Compound; Case; Theory; Remark; Result
C2H4 + O → CH2CH + OH reaction with all species adsorbed on Pt(111); -; harmonic transition-state theory on RPBE//rev-vdW-DF2; -; "200 °C forward rate constant per site at unit coverages, log10(k/s⁻¹) -1.2; 300 °C forward rate constant per site at unit coverages, log10(k/s⁻¹) 1.2; 400 °C forward rate constant per site at unit coverages, log10(k/s⁻¹) 3.0; log10 of the reverse rate constant in s⁻¹ at 300 °C, per site at unit coverages 1.9"
gas-phase EI fragmentation pathway CClBr2I + e⁻ → CClBr2 + I⁺ + 2e⁻; -; B2GP-PLYP-D3(BJ)//ωB97X-D3(BJ); this method's mean absolute error is over its lab check's limit; thermochemical onset at 0 K 11.93 eV
near-interface As-Ga3 dangling bond for HfO2 on GaAs(110); 1.1 Å into the GaAs from interface 2, lower (110) face of GaAs against HfO2; HISS; "one site in one model; the same calculation in HSE06 failed its lab check on Si and SiC"; effective Hubbard correlation energy U of the defect at charge 0 0.94 eV
rearranged form of amorphous SiO2 with OH, then modified (added HF: 0.7 per nm²); recoil ejection of F from the surface, PKA: F with 1 F–Si bond to the surface, depth from topmost atom: 1.47 Å, E_PKA = 9.178 eV, direction: outward normal, cell: 1.45 nm², temperature: 0 K, one trajectory; r2SCAN molecular dynamics; a learned potential made the glass; "local magnetic moment in the atomic spheres of the F at 5.75 fs 0.00 μB; local magnetic moment in the atomic spheres of the F at 12.3 fs 0.00 μB; local magnetic moment in the atomic spheres of the F at 18.69 fs 0.00 μB; local magnetic moment in the atomic spheres of the F at 27.52 fs 0.41 μB; local magnetic moment in the atomic spheres of the F at 38.02 fs 0.53 μB; local magnetic moment in the atomic spheres of the F at 50.02 fs 0.53 μB"
gaseous FeH(CO)4; name: tetracarbonylhydridoiron; binary-encounter-Bethe (BEB) theory on Hartree-Fock orbitals with an ωB97M-V threshold; "not checked against measurements; its ionization threshold is unsure; Hartree-Fock's electronic state may differ from DFT's"; "peak electron-impact total ionization cross section (TICS) 13.0 Å²; energy of the electron-impact ionisation cross-section maximum 105 eV"
an isolated pair of neutral He and Zr atoms; lowest electronic state found, positive if the Zr end is positive; scalar-relativistic r2SCAN; -; "electric dipole moment at an internuclear distance of 0.3 Å 0.37 D; electric dipole moment at an internuclear distance of 0.35 Å 0.35 D; electric dipole moment at an internuclear distance of 0.4 Å 0.37 D; electric dipole moment at an internuclear distance of 0.45 Å 0.48 D; electric dipole moment at an internuclear distance of 0.5 Å 0.63 D; electric dipole moment at an internuclear distance of 0.6 Å 0.96 D"
non-crystalline In–Ga–Zn oxide with [In]:[Ga]:[Zn] = 1:3:6; nearest metal to an H on metal at an O vacancy holding two H (charge +2); HSE06 ΔSCF on r2SCAN geometries; "not checked against measurements; a learned potential made the glass; without the cell's charged background, about 0.2 eV higher per unit of positive charge; some sites aren't minima in HSE06; some sites include a lasting rearrangement of the glass"; "mean Ga 2p core-level binding-energy shift over 4 Ga sites (relative to the Ga mean in the defect-free film) 0.43 eV; lowest Ga 2p binding energy shift among 4 Ga sites with respect to the Ga average in the defect-free film 0.10 eV; highest Ga 2p core-level shift among 4 Ga sites, relative to the mean Ga 2p binding energy of the defect-free film 0.73 eV"
SiClN(CH3)2(ads) → SiN(CH3)2(ads) + Cl(ads) on Si-terminated NbSi2(10-12); -; optB88-vdW//rev-vdW-DF2; not checked against measurements; reaction energy E_rxn, non-interacting separate adsorbates -0.27 eV